optB88-vdW//rev-vdW-DF2 gives the reaction MoH(Cp)* → Mo(Cp)* + H* on Mo/Si-terminated tetragonal MoSi2(110) (remark: the same calculation in rev-vdW-DF2 missed its lab check; the top lies below the separated reactants or products) an activation barrier relative to the adsorbed reactant of 0.71 eV.
optB88-vdW//rev-vdW-DF2 gives the reaction SiI2CH3* → SiICH3* + I* on Si/Ti-terminated C54-TiSi2(131) (axes a < b < c) (remark: the same calculation in rev-vdW-DF2 missed its lab check) an activation barrier relative to the adsorbed reactant of 0.01 eV.
optB88-vdW//rev-vdW-DF2 predicts that the reaction RuCl4* → RuCl3* + Cl* on Ru(0001) precovered with 23.6 B per nm² (1.02 nm² cell) (remark: the same calculation in rev-vdW-DF2 missed its lab check on clean surfaces' barriers; the surface itself rearranges; a bond is so stretched that an adsorbate may be little more than its pieces; an adsorbed state may be short-lived; the layer has a lower arrangement that the search missed; the barrier may be far too high, as the path may not begin at the reactant's lowest pose; the layer rearranges into a higher form than its reference, and a lower one may exist; the search may have missed a lower arrangement of the layer) has an activation barrier relative to the adsorbed reactant of 0.45 eV.
RPBE//rev-vdW-DF2 predicts that the dissociation step *CHC(O)O → *CO2 + *CH on the (111) facet of Pt has an activation barrier relative to the adsorbed reactant of 0.73 eV.
r²SCAN+rVV10//rev-vdW-DF2 gives the reaction Ni(acac)2* → Ni(CH3C(O)CHC(CH2)O)(acac)* + H* on Al-terminated Ni2Al3(10-11) (acac: acetylacetonate) (remark: the same calculation in rev-vdW-DF2 missed its lab check) an activation barrier relative to the adsorbed reactant of 0.98 eV and a saddle-point energy with respect to the gaseous reactant of -4.73 eV.
optB88-vdW//rev-vdW-DF2 gives the reaction MoO(acac)2* → MoO(acac)* + acac* on Mo(111) (acac: acetylacetonate) (remark: the same calculation in rev-vdW-DF2 missed its lab check; the saddle has no imaginary mode on a rigid slab; the barrier may be far too high, as the path may not begin at the reactant's lowest pose; DFT didn't follow the whole path) an activation barrier relative to the adsorbed reactant of 0.34 eV.
r²SCAN+rVV10//rev-vdW-DF2 gives the reaction Rh(acac)(cod)* → Rh(cod)* + acac* on Rh(111) precovered with 11.4 Al per nm² (1.57 nm² cell, acac: acetylacetonate, cod: 1,5-cyclooctadiene) (remark: the same calculation in rev-vdW-DF2 missed its lab check on clean surfaces' barriers; a bond is so stretched that an adsorbate may be little more than its pieces; the layer has a lower arrangement that the search missed; the search may have missed a lower arrangement of the layer; the slab's lower magnetic state isn't used) an activation barrier relative to the adsorbed reactant of 0.13 eV.
RPBE//rev-vdW-DF2 predicts that MoI4(ads) → MoI3(ads) + I(ads) on Mo3Si(110) (Si termination, Si precoverage 8.9 nm⁻²) (surface cell area 1.35 nm²) has an activation barrier relative to the adsorbed reactant of 0.09 eV, a saddle-point energy with respect to the gaseous reactant of -0.71 eV and a ΔE_a,app (covered − clean), with gas-phase reference states of 0.99 eV.
r²SCAN+rVV10//rev-vdW-DF2 predicts that the reaction ZrHCp2Cl* → ZrCp2Cl* + H* on Al-terminated D023-ZrAl3(110) (remark: the same calculation in rev-vdW-DF2 missed its lab check; an earlier saddle may be higher) has an activation barrier relative to the adsorbed reactant of 0.71 eV.
r²SCAN+rVV10//rev-vdW-DF2 predicts that H2* → 2 H* on silicon-terminated tetragonal WSi2(112) precovered with 9.6 chlorine atoms per square nanometre (surface cell area 1.24 nm²) (remark: the same calculation in rev-vdW-DF2 missed its lab check on clean surfaces' barriers; a stray imaginary mode, so a lower structure may lie near; the surface itself rearranges; the layer rearranges into a lower form than its reference; the barrier may be far too high, as the path may not begin at the reactant's lowest pose; the saddle has no imaginary mode on a rigid slab; counts from the reactant's rearranged layer; the search may have missed a lower arrangement of the layer; may include a further rebuilding of the surface; DFT didn't follow the whole path) has an activation barrier relative to the adsorbed reactant of 0.58 eV.
optB88-vdW//rev-vdW-DF2 gives the reaction H2* → 2 H* on Ru/Si-terminated CsCl-type RuSi(110) precovered with 6.2 P per nm² (surface cell area 0.97 nm²) (remark: the same calculation in rev-vdW-DF2 missed its lab check on clean surfaces' barriers) an activation barrier relative to the adsorbed reactant of 0.77 eV, a reverse reaction barrier with respect to separately adsorbed products of 0.69 eV and a saddle-point energy with respect to the gaseous reactant of 0.67 eV.
optB88-vdW//rev-vdW-DF2 gives the reaction CN* → C* + N* on Ir(211) precovered with 3.7 CHC per nm² (surface cell area 1.09 nm²) (remark: the same calculation in rev-vdW-DF2 missed its lab check on clean surfaces' barriers; the barrier may be far too high, as the path may not begin at the reactant's lowest pose; the layer rearranges into a higher form than its reference, and a lower one may exist; the search may have missed a lower arrangement of the layer) an activation barrier relative to the adsorbed reactant of 2.13 eV, a reverse reaction barrier with respect to separately adsorbed products of 1.42 eV and a ΔE_a,app (covered − clean), with gas-phase reference states of 1.31 eV.
RPBE//rev-vdW-DF2 predicts that the SiH2Cl2* → SiH2Cl* + Cl* step on a NiSi(111) slab with Ni/Si termination and 0.6 iPr-dad per nm² already adsorbed (1.54 nm² cell, iPr-dad: 1,4-diisopropyl-1,4-diazabutadiene) (remark: the path may rise further; only an estimate, as no saddle converged; the reactant is unbound in this method, so this means little) has an activation barrier relative to the adsorbed reactant of 0.40 eV.
RPBE//rev-vdW-DF2 gives the reaction Hf(N(CH3)2)(Cp)* → Hf(Cp)* + N(CH3)2* on Hf/N-terminated HfN(100) an activation barrier relative to the adsorbed reactant of 1.56 eV.
optB88-vdW//rev-vdW-DF2 gives the reaction Al(N(CH3)2)Cl* → AlCl* + N(CH3)2* on Al/Cu-terminated θ-CuAl2(101) (remark: the same calculation in rev-vdW-DF2 missed its lab check) an activation barrier relative to the adsorbed reactant of 0.73 eV.
optB88-vdW//rev-vdW-DF2 predicts that the reaction Co(CO)3(NO)* → Co(CO)2(NO)* + CO* on Co/Si-terminated CoSi(100) precovered with 5.1 CH3 per nm² (1.17 nm² cell) (remark: the same calculation in rev-vdW-DF2 missed its lab check on clean surfaces' barriers; the surface itself rearranges; the layer rearranges into a higher form than its reference, and a lower one may exist; an adsorbed state may be short-lived; the barrier may be too high, as the path starts above the reactants' lowest state) has an activation barrier relative to the adsorbed reactant of 0.93 eV.